First-principles data

Within PET-OMat-S (machine-learned potential), Ti2Ga3B (Imm2) (remark: doubtful: the cell and its end members may not have kept one structure) is found to have a mixing energy relative to TiB2 and TiGa2 in the P6/mmm structure of 311.6 meV atom⁻¹.